r2SCAN+rVV10 predicts that Sr2BiS4 in Pbam, #55 has a states at Fermi level with spin-orbit coupling of 0.53 per eV per atom.
r2SCAN shifted to the HSE06 gap predicts that Ag2MnPuO6 in R-3, #148 has a refractive index at 589 nm (across c) of 2.80 and a refractive index at 589 nm (along c) of 3.39.
r2SCAN+rVV10 gives C28H22N4O2 in P-1, #2 a mean Bader basin volume (C) of 10.5 Å³, a mean Bader basin volume (H) of 6.1 Å³, a mean Bader basin volume (O) of 17.4 Å³ and a mean Bader basin volume (N) of 13.7 Å³.
DFT (r2SCAN) predicts that Pr2Ga in Pnma, #62 has an elastic constant (C44) of 19.7 GPa, an elastic constant (C55) of 16.5 GPa and an elastic constant (C66) of 20.3 GPa.
DFT (r2SCAN) predicts that Ag2TiF8 in P-3m1 has a magnetic moment of 0.00 μB per atom.
DFT (r2SCAN) predicts that Ba2OsO5 in Pnma, #62 has a mean Bader basin volume (Ba) of 22.5 Å³, a mean Bader basin volume (Os) of 9.9 Å³ and a mean Bader basin volume (O) of 13.1 Å³.
DFT (r2SCAN) gives Zr9Mo4P in P6_3/mmc, #194 a colour CIELAB (L*) of 81, a colour CIELAB (a*) of -1, a colour CIELAB (b*) of 2 and a colour CIELAB (C*) of 2.
DFT (r2SCAN) predicts that LuN in Fm-3m, #225 has a formation energy of -2.07 eV per atom. When LuN (Fm-3m) is measured, the formation enthalpy is -72.2 kcal/mol, or -1.57 eV/atom (NaCl type).
DFT (r2SCAN) predicts that BaRhIn3Sn in Pmma, #51 has a resistivity times mean free path along worst axis of 32.2 ×10⁻¹⁶ Ω m².
DFT (r2SCAN) gives SrAu4As2 in P4_2/mnm, #136 a states at Fermi level with spin-orbit coupling of 0.30 per eV per atom.
DFT (r2SCAN) gives LaBi2O4Br in P4/mmm an electrons per atom (filled shells, Bi 6p) of 1.4, a band centre from the valence band top (filled shells, Bi 6p) of -3.26 eV, an electrons per atom (filled shells, O 2p) of 4.9, a band centre from the valence band top (filled shells, O 2p) of -2.02 eV, an electrons per atom (filled shells, Br 4p) of 5.6 and a band centre from the valence band top (filled shells, Br 4p) of -1.45 eV.
r2SCAN+rVV10 gives Ga2Br2Cl in P-1 a computed band gap of 1.91 eV.
DFT (r2SCAN) predicts that Li4Pr3Ge4 in Immm, #71 (remark: metallic, and in good metals electrons carry most of the heat) has an electronic thermal conductivity by Wiedemann Franz at 300 K of 17 W/(m K), a bulk over shear modulus of 1.29, a longitudinal sound speed of 4.75 km/s, a transverse sound speed of 2.94 km/s, a mean sound speed of 3.24 km/s, a Debye temperature of 351 K and a minimum lattice thermal conductivity of 0.78 W/(m K).
hybrid DFT (HSE06) predicts that Sr2InBiAs in P2_1/m, #11 has a computed band gap of 0.00 eV.
DFT (r2SCAN) gives U3Np2P2 in C2/m a plasma frequency of 0.90 eV, a rms Fermi velocity of 0.95 ×10⁵ m/s, a resistivity times mean free path of 62.5 ×10⁻¹⁶ Ω m², a lowest plasma frequency of 0.73 eV, a highest plasma frequency of 1.13 eV and a resistivity times mean free path along best axis of 43.1 ×10⁻¹⁶ Ω m².
r2SCAN shifted to the HSE06 gap + SOC predicts that CsLiTlSb in R3m, #160 has a refractive index at long wavelengths of 3.26, an electronic permittivity of 10.6, a refractive index at 589 nm of 3.78, a birefringence at long wavelengths of 0.360, a birefringence at 589 nm of 0.831 and an onset of direct absorption at 1 per μm of 0.90 eV.
hybrid DFT (HSE06) predicts that FeCO3 in C2/c, #15 has a computed band gap of 3.88 eV.
DFT (r2SCAN) gives Y6P3TeSe2 in C2/m, #12 a nearest neighbours (Y–P) of 2.75 Å, a nearest neighbours (Y–Se) of 2.97 Å and a nearest neighbours (Y–Te) of 3.06 Å.
DFT (r2SCAN) predicts that InHfF6 in Fm-3m has a mean Bader basin volume (In) of 17.5 Å³, a mean Bader basin volume (Hf) of 9.8 Å³ and a mean Bader basin volume (F) of 17.6 Å³.
r2SCAN+U predicts that Mn3(PO4)2 in P2_1/c, #14 has a mean Bader charge (Mn) of 1.60 e, a mean Bader charge (P) of 3.87 e and a mean Bader charge (O) of -1.57 e.
r2SCAN+rVV10 predicts that NaAgPb2Cl6 in R3, #146 has a hole mass (in the ab plane) of 18 m_e and a hole mass (along c) of 7.9 m_e.
r2SCAN+rVV10 gives Nb3WTe7Se in R3m, #160 a mean Bader charge (Nb) of 1.18 e, a mean Bader charge (W) of 1.00 e, a mean Bader charge (Te) of -0.56 e and a mean Bader charge (Se) of -0.65 e.
r2SCAN shifted to the HSE06 gap gives SrPO3F in P2_1/c, #14 a refractive index at 589 nm (at 57° from c) of 1.57, a refractive index at 589 nm (along b) of 1.60 and a refractive index at 589 nm (at 18° from a) of 1.61.
DFT (r2SCAN) gives Ca2Rh4CuSb3 in P-4m2 a formation energy of -0.67 eV per atom.